First-principles data

## β-silicon carbide, H dopant on a C site (H_C), charge +3, no free-carrier scattering
r²SCAN + T-matrix and Boltzmann transport results
remark: this method missed its lab check on dopants that give free carriers; the defect's scattering is probably a little low; rough, as it's largely extrapolated to long waves; rough, as an atom is too loosely held to be harmonic
lattice thermal conductivity (LTC) with 1 × 10^21 defects/cm^3 at room temperature: 60.6 W/m·K

## aluminum nitride (AlN), Br dopant on a N site (Br_N), charge +2, no free-carrier scattering, 1e20 defects/cm³, averaged over directions
r²SCAN + T-matrix and Boltzmann transport results
remark: this method missed its lab check on dopants that give free carriers
κ_L (300 K, defect mass perturbation only): 160 W/m·K

## indium gallium zinc oxide (ZnInGaO4) (R3m), Co dopant on a Ga site (Co_Ga), ordered model, neutral, 2 unpaired electrons, averaged over directions
PBEsol (partly with r²SCAN force constants) + T-matrix and Boltzmann transport results
remark: the same calculation in r2SCAN missed its lab check; leaves out scattering by the defect's spin or reorientation; the real, disordered material conducts heat much less well
κ_lat(300 K) at a defect concentration of 1×10¹⁷ cm⁻³: 23.2 W/m·K
κ_ph (T = 300 K, n_def = 1 × 10¹⁸ cm⁻³): 23.2 W/m·K
lattice thermal conductivity at room temperature for a defect concentration of 1 × 10¹⁹ cm⁻³: 23.2 W/m·K
lattice thermal conductivity (LTC) with 1 × 10^20 defects/cm^3 at room temperature: 22.8 W/m·K
lattice thermal conductivity (LTC) with 1 × 10^21 defects/cm^3 at room temperature: 20.2 W/m·K

## carbon (C) (Fd-3m), interstitial B (B_i), neutral, 1 unpaired electron, 1e20 defects/cm³
r²SCAN + T-matrix and Boltzmann transport results
remark: this method missed its lab check; leaves out scattering by the defect's spin or reorientation
lattice thermal conductivity at room temperature with defect scattering from force-constant changes only (defect mass neglected): 653 W/m·K

## beta-Ga2O3 (C2/m), Sn on Ga's site, octahedral Ga site, charge +1, no free-carrier scattering, averaged over directions
PBEsol (partly with r²SCAN force constants) + T-matrix and Boltzmann transport results
remark: the same calculation in r2SCAN missed its lab check on dopants that give free carriers; the defect's scattering is probably a little low
κ_lat(300 K) at a defect concentration of 1×10¹⁷ cm⁻³: 17.0 W/m·K
κ_ph (T = 300 K, n_def = 1 × 10¹⁸ cm⁻³): 17.0 W/m·K
lattice thermal conductivity at room temperature for a defect concentration of 1 × 10¹⁹ cm⁻³: 16.9 W/m·K
lattice thermal conductivity (LTC) with 1 × 10^20 defects/cm^3 at room temperature: 16.0 W/m·K
lattice thermal conductivity (LTC) with 1 × 10^21 defects/cm^3 at room temperature: 11.7 W/m·K

## zinc-blende GeSi, Mg dopant on a Si site (Mg_Si), ordered model, charge -2, no free-carrier scattering, 1e20 defects/cm³
PBEsol (partly with r²SCAN force constants) + T-matrix and Boltzmann transport results
remark: the same calculation in r2SCAN missed its lab check on dopants that give free carriers; the change in the bonds probably reaches beyond the atoms calculated; the real, disordered material conducts heat much less well
κ_ph at room temperature for a 20 nm phonon-boundary scattering length: 6.78 W/m·K
κ_ph at room temperature for a 100 nm phonon-boundary scattering length: 13.2 W/m·K
κ_ph at room temperature for a 1000 nm phonon-boundary scattering length: 23.1 W/m·K

## α-Al2O3 (R-3c), Ta on Al's site, charge +2, no free-carrier scattering, 1e20 defects/cm³
r²SCAN + T-matrix and Boltzmann transport results
remark: this method missed its lab check on dopants that give free carriers; the defect's scattering is probably a little low; may not be converged in the phonon mesh
κ_lat perpendicular to c at room temperature: 25.2 W/m·K
lattice thermal conductivity along the c axis at room temperature: 26.0 W/m·K

## gallium nitride (GaN), Hg dopant on a Ga site (Hg_Ga), charge -1, no free-carrier scattering, 1e20 defects/cm³
r²SCAN + T-matrix and Boltzmann transport results
remark: this method missed its lab check on dopants that give free carriers; the defect's scattering is probably a little low
κ_lat perpendicular to c at room temperature: 92.0 W/m·K
lattice thermal conductivity along the c axis at room temperature: 91.6 W/m·K